interstitial Al in amorphous Ta3N5, EF − E_VBM = Eg/2; PBEsol on r2SCAN geometries (remark: not checked against measurements; a learned potential made the glass); energetically favored charge state 3 e
excess Ga atom dissolved in porous OSG (SiCOH) at two methyl groups per three Si, EF − E_VBM = Eg/2; PBEsol on r2SCAN geometries (remark: not checked against measurements; the glass is a bond-switching model); energetically favored charge state 1 e
Si [Fd-3m], Au on Si's site at the 90° Shockley partial, Burgers vector 1/6⟨112⟩, line along ⟨110⟩, glide plane (111), core structure: glide set, with the double-period reconstruction, one defect per 15.4 Å of line; HSE06 on r2SCAN geometries (remark: not checked against measurements); stable q (core site, EF − EV = Eg/2) -1 e; most stable charge state in the bulk with the Fermi level at mid-gap 0.00 e; (+1/0) transition level above the bulk valence band maximum for the defect at the dislocation core 0.20 eV; (0/-1) transition level above the bulk valence band maximum for the defect at the dislocation core 0.28 eV; (+1/0) transition level above the bulk valence band maximum for the defect in bulk material 0.26 eV; (0/-1) transition level above the bulk valence band maximum for the defect in bulk material 0.67 eV
interstitial Pb in amorphous Al2O3, EF − E_VBM = Eg/2; DD-PBE0 on r2SCAN geometries (remark: not checked against measurements; a learned potential made the glass); energetically favored charge state 2 e
interstitial Ba in a-SiN:H with 20 at.% H, EF − E_VBM = Eg/2; r²SCAN (remark: not checked against measurements; the glass is a bond-switching model; no lower charge was tried); energetically favored charge state 0.00 e
an extra Li atom in amorphous SnO2, Fermi level at mid-gap; r2SCAN+rVV10 on r2SCAN geometries (remark: not checked against measurements; a learned potential made the glass); energetically favored charge state 1 e
an extra Co atom in organosilicate glass (SiCOH) with two methyl groups to three Si, Fermi level at mid-gap; PBEsol on r2SCAN geometries (remark: not checked against measurements; the glass is a bond-switching model; a higher charge may be more stable); energetically favored charge state 1 e
single Zn impurity atom in low-density glassy SiO2, EF − E_VBM = Eg/2; DD-PBE0 on r2SCAN geometries (remark: not checked against measurements; the glass is a bond-switching model; no lower charge was tried); energetically favored charge state 0.00 e
single La impurity atom in glassy SiO2 with 1 OH group to 6 Si, EF − E_VBM = Eg/2; r²SCAN (remark: not checked against measurements; the glass is a bond-switching model); energetically favored charge state 1 e
interstitial Cu in amorphous Ta2O5, EF − E_VBM = Eg/2; r²SCAN (remark: not checked against measurements; a learned potential made the glass); energetically favored charge state 2 e
interstitial Cs atom in OSG (SiCOH) with two methyl groups per three Si atoms, EF − E_VBM = Eg/2; HSE06 on r2SCAN geometries (remark: not checked against measurements; the glass is a bond-switching model); energetically favored charge state 1 e
extra Mg atom in hydrogenated amorphous silicon carbide (SiC:H) with 42% H, EF − E_VBM = Eg/2; HSE06 on r2SCAN geometries (remark: not checked against measurements; the glass is a bond-switching model; no lower charge was tried); energetically favored charge state 0.00 e